formula  case  theory  remark  result
an O vacancy with added N near the interface of amorphous ZrO2 on amorphous Al2O3  0.1 Å into the amorphous Al2O3 from interface 1  r2SCAN  one site in one model; the defect moves or rebonds away from this site; a lower structure may be missing; includes a wider rearrangement of the stack; its depth differs with its charge; not checked against measurements  binding energy with respect to atomic N (positive = exothermic binding), q = +2 → +2 1.07 eV
V_O with added N near the a-La₂O₃/a-SiO₂ interface  a-La₂O₃ side of interface 1, d = 0.5 Å  HSE06  one site in one model; not checked against measurements  binding energy with respect to atomic N (positive = exothermic binding), q = +1 → +1 5.07 eV; binding energy with respect to atomic N (positive = exothermic binding), q = 0 → 0 4.87 eV; Eb(N) at EF = midgap of a-La₂O₃ (vs. free N atom, Eb > 0 means bound) 5.58 eV; N binding energy with EF at the conduction band edge of a-La₂O₃ (free-atom reference, positive = bound) 7.94 eV
an O vacancy with added N near the interface of amorphous Al2O3 on β-Ga2O3(-201)  1.1 Å into the β-Ga2O3 from interface 1  r2SCAN  one site in one model; not checked against measurements  binding energy with respect to atomic N (positive = exothermic binding), q = +1 → +1 4.08 eV; binding energy with respect to atomic N (positive = exothermic binding), q = 0 → 0 4.75 eV; binding energy (positive if bound) relative to a free N atom (Fermi level at the VBM of β-Ga2O3) 2.35 eV; binding energy (positive if bound) relative to a free N atom (Fermi level at mid-gap of β-Ga2O3) 4.75 eV; binding energy (positive if bound) relative to a free N atom (Fermi level at the CBM of β-Ga2O3) 5.60 eV
model 2 of the a-HfO₂/a-SiO₂ interface with a nearby O vacancy and added N  a-HfO₂ side of interface 1, d = 0.3 Å  HISS  one site in one model; a lower structure may be missing; the passivant doesn't stay bonded at the defect; includes a wider rearrangement of the stack; its depth differs with its charge; not checked against measurements  N binding energy with EF at the valence band edge of a-HfO₂ (free-atom reference, positive = bound) 6.16 eV
model 3 of an N-containing O vacancy near the interface of SiO₂ on Si(001)  a-SiO₂ side of interface 1, d = 0.4 Å  HSE06  one site in one model; the defect moves or rebonds away from this site; not checked against measurements  binding energy with respect to atomic N (positive = exothermic binding), q = +1 → +1 9.60 eV; E_bind (isolated N atom reference, EF = E_VBM(Si), > 0 if bound) 7.05 eV; energy required to remove N as a free atom with EF at the center of the Si bandgap 6.49 eV
O vacancy with added N near the SiO₂/GaN(1-100) interface  a-SiO₂ side of interface 1, d = 0.7 Å  HISS  one site in one model; includes a wider rearrangement of the stack; not checked against measurements  binding energy with respect to atomic N (positive = exothermic binding), q = 0 → 0 4.62 eV; binding energy relative to an isolated N atom with the Fermi level at the conduction band minimum of GaN (positive = bound) 6.54 eV